Computed values

Compound, Symmetry, System, Functional, DMFT-calculated electronic gap of the paramagnet [eV], DMFT mass enhancement, "Linear specific-heat coefficient γ (DMFT, per f.u.) [mJ/(mol K²)]", Largest screened local moment along one axis from paramagnetic DMFT [μB], max. local √⟨m_z²⟩ (DMFT) [μB]
CoPd5Si3, No. 38, "double counting: fixed, bands: pbesol, kelvin: 600", "PBEsol+DMFT at 600 K with a fixed double counting, paramagnetic", 0.0, 2.39, 40.6, 0.90, 1.58